First-principles data

Within RPBE, Hf segregant at the Σ11 (113)[1-10] STGB in fcc Cu (one impurity atom per 0.85 nm²) (remark: the same calculation in r2SCAN missed its lab check) is found to have a solute binding energy at the most stable site relative to a substitutional site in bulk Cu, negative if bound of -0.32 eV.